DFT results

1. ordered Sn₀.₂₅Ge₀.₅Si₀.₂₅O₂ (#47), +1.5% biaxial strain in the (001) plane: DFT (PBE) softest optical mode frequency at q = 0 (negative if unstable) 104.6 cm-1
2. LaNbO₆Pb₂ (#38): MACE-MPA-0 (machine-learned potential) softest optical mode frequency at q = 0 (negative if unstable) 34.08 cm-1
3. N₂Sr₂Zn (#139), +1% biaxial strain in the (001) plane: DFT (PBE) softest optical mode frequency at q = 0 (negative if unstable) 112.0 cm-1
4. half-Heusler LuPtBi (F-43m): SevenNet-0 (machine-learned potential) softest optical mode frequency at q = 0 (negative if unstable) 101.0 cm-1
5. ordered Sb₂S₁.₅Se₀.₅Te, sheet, +4% uniaxial strain along a shortest lattice vector: PET-OMat-S (machine-learned potential) softest optical mode frequency at q = 0 (negative if unstable) -54.43 cm-1
6. Ge5Si (P3m1), at 1.5 GPa: PET-OMat-S (machine-learned potential) softest optical mode frequency at q = 0 (negative if unstable) 54.36 cm-1
7. STi (#187), +1% uniaxial strain along [0001]: PET-OMAD-S (machine-learned potential) softest optical mode frequency at q = 0 (negative if unstable) 352.7 cm-1
8. CdMn₂O₆Sn (#164): PET-OMat-S (machine-learned potential) softest optical mode frequency at q = 0 (negative if unstable) 67.15 cm-1
9. alpha-quartz O₂Si, +1% uniaxial strain along [0001]: DFT (PBEsol) softest optical mode frequency at q = 0 (negative if unstable) 119.6 cm-1, average high-frequency dielectric constant 2.472; vs experiment: unstrained O2Si (α-quartz, P3121): electronic permittivity 2.4
10. AsBrCaCd (#25): PET-OMAD-S (machine-learned potential) softest optical mode frequency at q = 0 (negative if unstable) 33.54 cm-1
11. CaO₆PbSn₂ (#123): SevenNet-0+D3(BJ) (machine-learned potential) softest optical mode frequency at q = 0 (negative if unstable) -203.1 cm-1
12. Ga₂IrPtSc₄ (#166): PET-OMat-S (machine-learned potential) softest optical mode frequency at q = 0 (negative if unstable) 46.22 cm-1
13. CuPt-ordered InGaP2 (R3m), +1.5% biaxial strain in the (0001) plane: DFT (PBE) softest optical mode frequency at q = 0 (negative if unstable) 65.23 cm-1
14. WSTe, sheet, +0.5% biaxial strain in its plane: DFT (PBE) softest optical mode frequency at q = 0 (negative if unstable) 149.1 cm-1
15. CSi (#194), +2% uniaxial strain along [11-20], other dimensions held: CHGNet 0.3.0 (machine-learned potential) softest optical mode frequency at q = 0 (negative if unstable) 200.2 cm-1
16. As₂Ga₃P (#156), +0.75% biaxial strain in the (0001) plane: DFT (PBE) softest optical mode frequency at q = 0 (negative if unstable) 56.42 cm-1